{"formula": "YAlSi", "sg": "Cmcm", "case": "(100) surface, 4.0 Å film", "xc": "MACE-MPA-0 (machine-learned potential)", "surface formation energy [J/m²]": 1.19}
{"formula": "Ga2Al3P2As3", "sg": "Cm", "case": "(010) surface, 7.9 Å film", "xc": "LDA", "remark": "doubtful: it includes the strain energy of another functional's geometry", "surface formation energy [J/m²]": 0.95}
{"formula": "orthorhombic molybdenum tetraboride (MoB4)", "sg": "Immm", "case": "(1 1 0)-oriented surface, 7.6 Å thick film", "xc": "PBEsol", "surface formation energy [J/m²]": 2.30}
{"formula": "YF3", "sg": "P-3m1", "case": "(10-10) surface, 17.0 Å film", "xc": "PBE", "remark": "doubtful: it includes the strain energy of another functional's geometry", "surface formation energy [J/m²]": 0.25}
{"formula": "cubic elemental manganese (Mn)", "sg": "P4_132", "case": "(0 0 1)-oriented surface, 7.4 Å thick film", "xc": "LDA", "remark": "doubtful", "surface formation energy [J/m²]": 3.85}
{"formula": "(11-20)-oriented trigonal AsGaIn2P2 surface", "sg": "P3m1", "case": "4.1 Å thick film", "xc": "SevenNet-0 (machine-learned potential)", "surface formation energy [J/m²]": 0.42}
{"formula": "NiCuAl3", "sg": "P3m1", "case": "(11-20) surface, 6.2 Å film", "xc": "PBE", "surface formation energy [J/m²]": 1.36}
{"formula": "(0001)-oriented beta-trigermanium tetranitride surface", "case": "6.2 Å thick film", "xc": "PBE", "surface formation energy [J/m²]": 1.84}
{"formula": "(1 0 0)-oriented tetragonal Li2Sn5 surface", "sg": "P4/mbm", "case": "10.2 Å thick film", "xc": "RPBE+D3", "remark": "doubtful: it includes the strain energy of another functional's geometry", "surface formation energy [J/m²]": 0.60}
{"formula": "(11-20)-oriented rhombohedral ordered GaP0.6As0.4 surface", "sg": "R3m", "case": "5.9 Å thick film", "xc": "PBE", "surface formation energy [J/m²]": 0.70}
{"formula": "(11-20)-oriented trigonal ordered Ta0.5Nb1.5Mo surface", "sg": "P-3m1", "case": "4.6 Å thick film", "xc": "PBEsol", "surface formation energy [J/m²]": 2.69}
{"formula": "(0 0 1)-oriented orthorhombic CoCu3 surface", "sg": "Cmcm", "case": "3.5 Å thick film", "xc": "MACE-MPA-0 (machine-learned potential)", "surface formation energy [J/m²]": 1.63}